Simulation summary

PBEsol on HSE06 geometries predicts that Tc_Al in alpha-Al2O3 (space group R-3c) (charge +3, spin 1/2, about C1 symmetry, nucleus: Al with 6 O at 1.84 to 1.95 Å, 3.35 Å from the atom with the most spin) (remark: the sign means little, as η is near 1) has a ²⁷Al C_Q of -2.70 MHz.